tetragonal (P4mm) PbZr0.5Ti0.5O3(001) sandwiched between short-circuited Ir(001) electrodes (17 metal-cation planes, (Zr,Ti)O2-ended, ordered alloy, fcc Ir coherently strained to the film, abrupt and single-domain) was studied in r2SCAN+rVV10 (remark: not checked against measurements), where its minimum principal strain of the electrode matched to the film (tensile positive) equals 3.7 % and its higher principal epitaxial strain of the electrode on the film (tensile positive) equals 3.7 %.
Within r2SCAN+rVV10, a shorted capacitor of polar (Pca21) Hf0.5Zr0.5O2 (001) between Ti-ended TiN(111) electrodes (8 cation planes thick, ordered alloy, rock-salt TiN strained to fit the film, single domain, polarization counted from cubic fluorite) (remark: not checked against measurements) is found to have a minimum principal strain of the electrode matched to the film (tensile positive) of 1.2 % and a higher principal epitaxial strain of the electrode on the film (tensile positive) of 1.4 %.
a shorted capacitor of wurtzite Al0.86B0.14N (0001) between N-ended WN(0001) electrodes (8 cation planes thick, ordered alloy with zigzag chains of the rarer cation, NiAs-type WN strained to fit the film, abrupt single-domain model) was studied in r2SCAN+rVV10 (remark: not checked against measurements), where its minimum principal strain of the electrode matched to the film (tensile positive) equals -5.5 % and its higher principal epitaxial strain of the electrode on the film (tensile positive) equals -5.2 %.